Calculated properties

r2SCAN+rVV10 predicts that wurtzite GaN co-doped with Zn (16.7% of cation sites) and Zr (16.7% of cation sites) (no applied stress, one SQS realization with cell contents Ga$_{32}$Zn$_8$Zr$_8$N$_{48}$) has a cell volume per cation of 24.09 Å3, a lattice constant ratio (c/a) of 1.596 and a mean u parameter of 0.3826.

r2SCAN-D4//ωB97X-D3(BJ) predicts that the gas-phase dissociative electron attachment e⁻ + BMe(NMe2)2 → BMe(NMe2) + NMe2⁻ (remark: not checked against measurements) has a 0 K thermochemical limit for the reaction of 3.84 eV.

DFT-PBEsol predicts that ZnO, layered hexagonal, buckling suppressed by constraint, Mg dopant on 33.3% of cation sites (in-plane cell vectors of the wurtzite phase's (0001) plane scaled by 0% biaxial strain, one special quasi-random Zn$_{32}$Mg$_{16}$O$_{48}$ cell) (remark: the same calculation in HSE06 missed its lab check) has a theoretical band gap E$_g$ (counting any defect levels) of 1.81 eV.

r2SCAN+rVV10 predicts that SiH$_3$Cl on Si$_{0.5}$Ge$_{0.5}$(100)-(2×1):H, one H on every dimer atom (molecularly adsorbed at 0.82 per nm²) (remark: one random arrangement of the alloy) has a surface deformation energy of 0.00 eV, an adsorbate strain energy (distortion/interaction analysis) of 0.00 eV, an adsorbate-slab interaction energy, excluding deformation energies of -0.27 eV, a nonlocal dispersion contribution to the adsorption energy of -0.18 eV, a zero-point vibrational energy difference upon adsorption of 0.02 eV and a maximum harmonic frequency of the adsorbate of 2255 cm-1.

r2SCAN+rVV10 predicts that the reaction O-MoCl4* + AlMe3 → O-MoMeCl3* + AlMe2Cl (ligand swap with a co-reactant; following O-H* + MoCl5 → O-MoCl4* + HCl; the grafted Mo is bonded to one O of the surface) on hydroxylated (101) surface of α-cristobalite SiO$_2$, 4.9 OH nm⁻², all single silanols (in-plane supercell area 1.63 nm²) has a Mo-C internuclear distance across the new bond in the optimized product structure of 2.09 Å.

r2SCAN+rVV10 gives monoclinic (P21/c) Hf0.5Zr0.5O2 with Ga on 6.25% of the cation sites and compensating vacancies on 1.56% of the O sites (clamped to the polar phase's (111) plane at -1% biaxial strain, in its own lowest orientation, one quasi-random Hf15Zr15Ga2O63 cell) (remark: the monoclinic phase is strongly distorted) an average Z*$_{Born}$(Ga) of 3.35 e, an average Z*$_{Born}$(Hf) of 5.18 e, an average Z*$_{Born}$(Zr) of 5.28 e and an average Z*$_{Born}$(O) of -2.59 e.

PW6B95-D3(BJ)//ωB97X-D3(BJ) predicts that the gas-phase abstraction Rh(C2H4)2(acac) + OH → Rh(CH3C(O)CHC(CH2)O)(C2H4)2 + H2O (acac: acetylacetonate) (remark: the same calculation in ωB97M-V missed its lab check on activation energies) has a 298 K activation enthalpy for the doublet channel measured from the separated-reactant asymptote of -8.2 kJ/mol.

HSE06 on r2SCAN geometries predicts that an O atom (bonded to 2 In and 1 Ga; 3.02 Å from the defect) at an O vacancy holding one H (charge -1; as H on metal; the missing O was bonded to 2 In and 1 Ga; nearest metals Ga at 1.7 Å, In at 2.3 Å, In at 2.4 Å, Ga at 3.1 Å and In at 3.2 Å) in In-Ga-O in the amorphous phase (In:Ga at. ratio 1:1) (remark: such values missed their lab check; a learned potential made the glass; metals trap two of the electrons, and in HSE06 such forms are almost never as stable as charge +1) has a ¹⁷O quadrupole coupling constant (C_Q) of 6.03 MHz.